DFT results

Calculations on La3Co4Sn4 (space group C2/m) with r²SCAN yield an occupation n_5s per Sn atom of 1.4, a mean energy of the filled tin 5s states measured from the Fermi level of -7.67 eV, an occupation n_5p per Sn atom of 3.1 and a mean energy of the filled tin 5p states measured from the Fermi level of -2.42 eV.
With r²SCAN+rVV10, we obtain for Ba<sub>2</sub>Cu<sub>3</sub>AgSb<sub>4</sub> (space group #115) an occupation n_5p per Ba atom of 6.0, a mean energy of the filled barium 5p states measured from the Fermi level of -13.53 eV, an occupation n_3d per Cu atom of 9.8, a mean energy of the filled copper 3d states measured from the Fermi level of -2.95 eV, an occupation n_4d per Ag atom of 9.8 and a mean energy of the filled silver 4d states measured from the Fermi level of -5.02 eV.
With r²SCAN, we obtain for LaNiIn5 (space group P4/mmm) an occupation n_5d per La atom of 2.5, a mean energy of the filled lanthanum 5d states measured from the Fermi level of -2.44 eV, an occupation n_4f per La atom of 0.2, a mean energy of the filled lanthanum 4f states measured from the Fermi level of -1.18 eV, an occupation n_3d per Ni atom of 8.9 and a mean energy of the filled nickel 3d states measured from the Fermi level of -1.92 eV.
With r²SCAN, we obtain for ThAs<sub>2</sub> (space group #129) an occupation n_6d per Th atom of 2.6, an occupation n_5f per Th atom of 0.6, a mean energy of the filled thorium 5f states measured from the Fermi level of -1.31 eV, an occupation n_4s per As atom of 1.6, a mean energy of the filled arsenic 4s states measured from the Fermi level of -10.08 eV and an occupation n_4p per As atom of 3.4.
Calculations on Na4PuMo4O16 (space group I41/a) with r²SCAN+U yield an occupation n_6d per Pu atom of 1.3, an occupied Pu 6d band center relative to the valence band maximum of -3.40 eV, an occupation n_5f per Pu atom of 4.6, an occupied Pu 5f band center relative to the valence band maximum of -1.26 eV, an occupation n_4d per Mo atom of 3.4 and an occupied Mo 4d band center relative to the valence band maximum of -3.64 eV.
With r²SCAN, we obtain for Ca3InH2 (space group Cmcm) an occupation n_5s per In atom of 1.6, a mean energy of the filled indium 5s states measured from the Fermi level of -4.89 eV, an occupation n_5p per In atom of 3.5, a mean energy of the filled indium 5p states measured from the Fermi level of -0.81 eV, an occupation n_1s per H atom of 1.7 and a mean energy of the filled hydrogen 1s states measured from the Fermi level of -4.29 eV.
Calculations on Ba<sub>3</sub>Si (space group #62) with r²SCAN+rVV10 yield an occupation n_5p per Ba atom of 6.0, a mean energy of the filled barium 5p states measured from the Fermi level of -14.47 eV, an occupation n_3p per Si atom of 4.3 and a mean energy of the filled silicon 3p states measured from the Fermi level of -1.38 eV.
With r²SCAN, we obtain for BaMg<sub>2</sub>Pd<sub>2</sub>Ga<sub>2</sub> (space group #166) an occupation n_4p per Ga atom of 2.8 and a mean energy of the filled gallium 4p states measured from the Fermi level of -2.13 eV.
With r²SCAN, we obtain for Sr2Rh4Sn3Bi (space group P-4m2) an occupation n_6s per Bi atom of 1.7, a mean energy of the filled bismuth 6s states measured from the Fermi level of -11.58 eV, an occupation n_6p per Bi atom of 3.4 and a mean energy of the filled bismuth 6p states measured from the Fermi level of -3.53 eV.
With r²SCAN+rVV10, we obtain for CsYGeI<sub>6</sub> (space group #149) an occupation n_5p per Cs atom of 6.0, an occupied Cs 5p band center relative to the valence band maximum of -7.61 eV, an occupation n_4d per Y atom of 1.8, an occupation n_4s per Ge atom of 2.0, an occupied Ge 4s band center relative to the valence band maximum of -6.05 eV and an occupation n_4p per Ge atom of 1.8.
Calculations on Zr<sub>2</sub>Ir<sub>3</sub>In<sub>2</sub> (space group #166) with r²SCAN yield an occupation n_5p per In atom of 2.2 and a mean energy of the filled indium 5p states measured from the Fermi level of -3.62 eV.
Calculations on CrRh9Pt2 (space group P4/mmm) with r²SCAN yield an occupation n_3d per Cr atom of 4.9, a mean energy of the filled chromium 3d states measured from the Fermi level of -2.33 eV, an occupation n_4d per Rh atom of 8.2, a mean energy of the filled rhodium 4d states measured from the Fermi level of -3.03 eV, an occupation n_5d per Pt atom of 8.8 and a mean energy of the filled platinum 5d states measured from the Fermi level of -4.04 eV.
Calculations on SrSnSiO<sub>5</sub> (space group #15) with r²SCAN yield an occupation n_2p per O atom of 5.2 and an occupied O 2p band center relative to the valence band maximum of -2.12 eV.
Calculations on NaLi<sub>2</sub>NpO<sub>4</sub> (space group #119) with r²SCAN+U yield an occupation n_6d per Np atom of 1.7, an occupied Np 6d band center relative to the valence band maximum of -4.07 eV, an occupation n_5f per Np atom of 3.7, an occupied Np 5f band center relative to the valence band maximum of -1.60 eV, an occupation n_2p per O atom of 4.8 and an occupied O 2p band center relative to the valence band maximum of -3.05 eV.
Calculations on TiBi (space group P4/nmm) with r²SCAN+rVV10 yield an occupation n_3d per Ti atom of 2.9, a mean energy of the filled titanium 3d states measured from the Fermi level of -1.03 eV, an occupation n_6s per Bi atom of 1.8, a mean energy of the filled bismuth 6s states measured from the Fermi level of -10.74 eV, an occupation n_6p per Bi atom of 3.4 and a mean energy of the filled bismuth 6p states measured from the Fermi level of -2.49 eV.
With r²SCAN, we obtain for YV<sub>2</sub>Fe<sub>5</sub>Co<sub>5</sub> (space group #44) an occupation n_3d per Co atom of 7.8 and a mean energy of the filled cobalt 3d states measured from the Fermi level of -2.58 eV.